[SevenNet-0 (machine-learned potential)] CaMg3Se4 in Pm-3m: bulk modulus = 65 GPa
[rev-vdW-DF2] SnGe₄Si in P3m1, no. 156, (112̄0) surface, 4.1 Å slab, dangling bonds saturated with H: ionization energy = 5.11 eV
[r²SCAN] ordered Ga₀.₅Al₀.₅N in P3m1, no. 156, (112̄0) surface, d_slab = 6.3 Å: surface energy = 2.19 J/m2
[PET-OMat-S (machine-learned potential)] PdAuSn8 in C222: volume = 25.7 Å³/atom
[GGA-PBEsol] NaScSi₂O₆ in C2/c, no. 15, (001) surface, d_slab = 7.7 Å: surface energy = 1.35 J/m2
[GGA-PBE] 3C-silicon carbide in F4̄3m, no. 216: bulk modulus = 213 GPa; vs measured: bulk modulus = 220 GPa (β)
[PBEsol+D3] rutile ZnF2 in P42/mnm, (110) surface, 13.6 Å film: surface energy = 0.82 J/m2
[r2SCAN+D3(BJ)-ATM] Bi2SO5 in Aem2, neutral H interstitial, 32-atom cell, from the pure elements (remark: doubtful: it includes the strain energy of another functional's geometry): defect formation energy = 2.55 eV